| crystal | symmetry | case | functional | remark | maximum zone-center phonon frequency (no LO-TO splitting) [cm⁻¹] |
|---|---|---|---|---|---|
| TiCuAl | P4/nmm | - | PBEsol | without LO-TO splitting | 292 |
| calcium nickel silicide (CaNiSi2) | R-3m | - | PBEsol | without LO-TO splitting | 339 |
| Y-Ru-Au compound Y3Ru2Au | P4/mmm | - | HSE06 | without LO-TO splitting | 218 |
| Hf-Cu-Sn compound HfCuSn | P4/nmm | - | PBEsol | without LO-TO splitting | 213 |
| Ru-Au-Ga compound Ru2AuGa4 | I4/mmm | - | PET-OMat-S (machine-learned potential) | without LO-TO splitting | 233 |
| BeZnPb2Sb3P | P1 | - | PET-OMat-S (machine-learned potential) | without LO-TO splitting | 536 |
| ordered Hg0.25Zn0.75S | Cm | P = 2 GPa | r2SCAN | without LO-TO splitting | 345 |
| Bi2OS2 | P4/nmm | - | LDA | without LO-TO splitting | 470 |
| Cd6S5Se | R3m | - | PBEsol | without LO-TO splitting | 293 |
| cesium strontium cadmium chloride (Cs2SrCdCl6) | Fm-3m | (110) biaxial strain, ε∥ = +1.6%, ε⊥ = 0 | r²SCAN+D4 | without LO-TO splitting | 273 |
| WPd3 | I4/mmm | at 5 GPa | EAM (force field) | without LO-TO splitting | 207 |
| Y-Ag-Cu compound Y2AgCu | P4/mmm | - | PET-MAD-S 1.6 (machine-learned potential) | without LO-TO splitting | 167 |
| TaSi7C2Ge6 | Imm2 | - | r2SCAN | without LO-TO splitting | 626 |
| GaBNAs | P-6m2 | - | rev-vdW-DF2 | without LO-TO splitting | 908 |
| scandium indium selenide (ScIn3Se6) | R3m | - | rVV10 | without LO-TO splitting | 251 |
| Pt-Ni-Ag compound Pt3Ni2Ag | P4/mmm | - | EAM (force field) | without LO-TO splitting | 243 |
| ordered Sc0.25Ga0.25Al0.5N | P3m1 | - | r2SCAN | without LO-TO splitting | 787 |
| SnGeSi | P-3m1 | [11-20], [1-100] shear strain component = +5.4% | GFN1-xTB (tight binding) | without LO-TO splitting | 379 |
| ordered In0.125Ga0.625Al0.25As | R3m | - | PBEsol | without LO-TO splitting | 372 |
| HgInSbSe | R3m | - | r2SCAN | without LO-TO splitting | 190 |
| nickel boride (NiB2) | P63/mmc | - | HSEsol | without LO-TO splitting | 659 |
| actinium yttrium thallium telluride (Ac2YTl3Te6) | C2/m | biaxially strained by +1% in the (010) plane | PBEsol | without LO-TO splitting | 141 |
| lanthanum bismuth silver sulfide (LaBi4AgS8) | R3m | - | PET-OMat-S (machine-learned potential) | without LO-TO splitting | 295 |
| AuIn3P2Se2 | P-4m2 | - | PBEsol | without LO-TO splitting | 313 |